First-principles data

With transition-state theory on r2SCAN+rVV10, we obtain for the reaction O-H* + Mo(MeCp)(CO)2(NO) → O-Mo(CO)2(NO)* + MeCpH (Mo(MeCp)(CO)2(NO) = dicarbonyl(methylcyclopentadienyl)(nitrosyl)molybdenum) at a full inhibitor layer of acetic acid (bound by AcOH + OH* → C2H3O2* + H2O; 5.4 per nm²), less one molecule per cell, on amorphous Al₂O₃ surface bearing 7.2 OH groups per nm² (1.11 nm² slab cell, gas phase at 10 Pa) (remark: not checked against measurements; a higher saddle may lie on the way; an unconfirmed saddle; one patch of a glass that a learned potential made; the reference layer relaxed to a lower form; the slab has a lower form; with estimated vibrations) a lg(r_net / s⁻¹) per site, competing pathways excluded, T = 150 °C of -25.1, a lg(r_net / s⁻¹) per site, competing pathways excluded, T = 250 °C of -20.7 and a lg(r_net / s⁻¹) per site, competing pathways excluded, T = 350 °C of -17.8.
With transition-state theory on ωB97M-V//r2SCAN+rVV10, we obtain for the reaction F* + SiMe3(NMe2) → NMe2* + SiMe3F (SiMe3(NMe2) = (dimethylamino)trimethylsilane) on amorphous SiO₂ bearing 4.1 fluorine atoms per square nanometer (1.45 nm² slab cell, gas phase at 10 Pa) (remark: r2SCAN+rVV10 missed its lab check on sticking probabilities; one patch of a glass that a learned potential made; the slab has a lower form; with estimated vibrations) a lg(r_net / s⁻¹) per site, competing pathways excluded, T = 150 °C of -9.3, a lg(r_net / s⁻¹) per site, competing pathways excluded, T = 250 °C of -8.2, a lg(r_net / s⁻¹) per site, competing pathways excluded, T = 350 °C of -7.4 and a lg(r_net / s⁻¹) per site, competing pathways excluded, T = 450 °C of -6.8.
Calculations on the reaction HfCp(NMe2)3 → C11H22HfN3* + H* (by C-H scission; HfCp(NMe2)3 = (cyclopentadienyl)tris(dimethylamido)hafnium) at a full inhibitor layer of benzenethiol (bound by PhSH → C6H5* + S* + ½ H2; 2.0 per nm²), less one molecule per cell, on bare W(110) (1.48 nm² cell, gas at 10 Pa) with transition-state theory on rev-vdW-DF2//r2SCAN+rVV10 (remark: not checked against measurements; assumes that the H is carried off; with estimated vibrations) yield a lg(r_net / s⁻¹) per site, competing pathways excluded, T = 150 °C of 3.5, a lg(r_net / s⁻¹) per site, competing pathways excluded, T = 250 °C of 1.6 and a lg(r_net / s⁻¹) per site, competing pathways excluded, T = 350 °C of 0.2.
With transition-state theory on r2SCAN+rVV10, we obtain for the reaction [C6H4N3]* + MoO2Cl2 → Cl* + [C6H4N3]MoO2Cl* at a full inhibitor layer of benzotriazole (bound by benzotriazole → C6H4N3* + ½ H2; 5.0 per nm²), less one molecule per cell, on pristine TiN(100) (1.78 nm² slab cell, gas phase at 10 Pa) (remark: not checked against measurements; an unconfirmed saddle; its electronic state is in doubt; the product can fall back, so it assumes a further step that takes 1 s; with estimated vibrations) a lg(r_net / s⁻¹) per site, competing pathways excluded, T = 250 °C of -11.7, a lg(r_net / s⁻¹) per site, competing pathways excluded, T = 400 °C of -11.8 and a lg(r_net / s⁻¹) per site, competing pathways excluded, T = 550 °C of -12.4.
Calculations on the reaction MoCl5 → MoCl4* + Cl* on wurtzite CoO(0001) with 5.7 bridging OH per nm² (a model of cobalt's native oxide) (1.40 nm² cell, gas at 10 Pa) with transition-state theory on HSE06-D3(BJ)//r2SCAN+rVV10 (remark: r2SCAN+rVV10 missed its lab check on sticking probabilities; a higher saddle may lie on the way; a lower path may exist; includes a rearrangement of the surface; its electronic state is in doubt; other bonds change too; the product can fall back, so it assumes a further step that takes 1 s) yield a lg(r_net / s⁻¹) per site, competing pathways excluded, T = 150 °C of -8.6, a lg(r_net / s⁻¹) per site, competing pathways excluded, T = 250 °C of -6.9, a lg(r_net / s⁻¹) per site, competing pathways excluded, T = 350 °C of -5.8 and a lg(r_net / s⁻¹) per site, competing pathways excluded, T = 450 °C of -5.0.
Calculations on the reaction [C6H13S]* + HfCl4 → Cl* + [C6H13S]HfCl3 at a full inhibitor layer of hexanethiol (bound by HexSH → C6H13S* + ½ H2; 6.1 per nm²), less one molecule per cell, on bare Cu(111) slab (1.48 nm² slab cell, gas phase at 10 Pa) with transition-state theory on r2SCAN+rVV10 (remark: not checked against measurements; from a constrained structure, not a true saddle; the products lie above the transition state; the top may be a constrained point on the way into the layer; with estimated vibrations) yield a lg(r_net / s⁻¹) per site, competing pathways excluded, T = 150 °C of -8.1, a lg(r_net / s⁻¹) per site, competing pathways excluded, T = 250 °C of -6.7 and a lg(r_net / s⁻¹) per site, competing pathways excluded, T = 350 °C of -5.6.
Calculations on the reaction O-H* + HfCp(NMe2)3 → O-Hf(C5H5)(NMe2)2* + HNMe2 (HfCp(NMe2)3 = (cyclopentadienyl)tris(dimethylamido)hafnium) at a full inhibitor layer of butyl(dimethylamino)dimethylsilane (bound by SiMe2(nBu)(NMe2) + H* → SiC6H15* + C2H7N; 2.5 per nm²), less one molecule per cell, on amorphous HfO₂ surface bearing 6.7 OH groups per nm² (1.19 nm² slab cell, gas phase at 10 Pa) with transition-state theory on ωB97M-V//r2SCAN+rVV10 (remark: not checked against measurements; one patch of a glass that a learned potential made; with estimated vibrations) yield a lg(r_net / s⁻¹) per site, competing pathways excluded, T = 150 °C of -3.7, a lg(r_net / s⁻¹) per site, competing pathways excluded, T = 250 °C of -4.1 and a lg(r_net / s⁻¹) per site, competing pathways excluded, T = 350 °C of -4.4.
With transition-state theory on optB88-vdW//r2SCAN+rVV10, we obtain for the reaction HfCp(NMe2)3 → C11H22HfN3* + H* (by C-H scission; HfCp(NMe2)3 = (cyclopentadienyl)tris(dimethylamido)hafnium) at a full inhibitor layer of trimethylamine (bound by NMe3 → C3H8N* + ½ H2; 3.2 per nm²), less one molecule per cell, on bare Ru(0001) slab (1.57 nm² slab cell, gas phase at 10 Pa) (remark: not checked against measurements; assumes that the H is carried off; with estimated vibrations) a lg(r_net / s⁻¹) per site, competing pathways excluded, T = 150 °C of 0.9, a lg(r_net / s⁻¹) per site, competing pathways excluded, T = 250 °C of -0.6 and a lg(r_net / s⁻¹) per site, competing pathways excluded, T = 350 °C of -1.6.